First-principles data

[PET-OMAD-S (machine-learned potential)] CuGe₄Se₃Te₂ in R3m, no. 160: elastic constant C11 = 63.94 GPa, elastic constant C12 = 73.89 GPa, elastic constant C13 = 39.50 GPa, elastic constant C33 = 61.37 GPa, elastic constant C44 = -15.30 GPa
[r²SCAN] La₂BiF₂Cl in P4mm, no. 99 (remark: doubtful: the cell is unstable against strain in DFT): elastic constant C11 = 104.7 GPa, elastic constant C12 = 34.06 GPa, elastic constant C13 = 56.75 GPa, elastic constant C33 = 80.57 GPa, elastic constant C44 = 0.12 GPa
[MACE-MPA-0 (machine-learned potential)] Mg4PbP2As2 in P4/mmm: elastic constant C11 = 71.38 GPa, elastic constant C12 = 36.92 GPa, elastic constant C13 = 31.24 GPa, elastic constant C33 = 56.90 GPa, elastic constant C44 = -25.54 GPa
[PET-OMat-S (machine-learned potential)] Fe₅Co₃Pt₂ in R3̄m, no. 166: elastic constant C11 = 253.5 GPa, elastic constant C12 = 163.2 GPa, elastic constant C13 = 108.2 GPa, elastic constant C33 = 288.0 GPa, elastic constant C44 = 27.92 GPa